Calculated properties

At the DFT-PBEsol level, the V-W compound V₁₃W₃ (Amm2) shows a D(E) averaged from about 0.4 eV below to about 0.4 eV above EF of 1.379 states/eV per atom.
According to DFT-HSE06, neutral V_Pt (site 2 of 3) in Pt-Cu compound Pt₅Cu₇ (C2/m) (36-site supercell) has a D(E) averaged from about 0.4 eV below to about 0.4 eV above EF of 0.347 states/eV per atom.